CH2NH adsorbed on Mo(321) by RPBE//rev-vdW-DF2 (remark: the same calculation in rev-vdW-DF2 missed its lab check on binding energies) → ΔG_ads (harmonic approximation, 200 °C, 10 Pa) -0.57 eV, ΔG_ads (harmonic approximation, 300 °C, 10 Pa) -0.30 eV, ΔG_ads (harmonic approximation, 400 °C, 10 Pa) -0.03 eV